Simulation summary

amorphous In-Ga-Zn oxide (In:Ga:Zn = 2:3:1), O atom (bonded to 1 In, 1 Ga and 1 Zn; 3.76 Å from the defect) at an O vacancy holding one H (charge +1; as H on metal; the missing O was bonded to 1 In, 2 Ga and 1 Zn; nearest metals Ga at 2.0 Å, Zn at 2.1 Å, In at 2.3 Å, Ga at 2.4 Å and Ga at 3.4 Å) / LAK on r2SCAN geometries (remark: such values missed their lab check; a learned potential made the glass; includes a lasting rearrangement of the glass) / nuclear quadrupole coupling constant C_Q of ¹⁷O 4.42 MHz